DFT results

* vanadium tin sulfide VSn4S10 [C2/m], two-dimensional structure, 2 layers: PBE+D3(BJ) (remark: doubtful: the cells may differ in a second way, such as a distortion that only some of them made, so their differences needn't come from the stated change) mean distance to the nearest neighbour 2.501 Å, height between the outermost atoms 8.906 Å, mean spacing of the layers 5.701 Å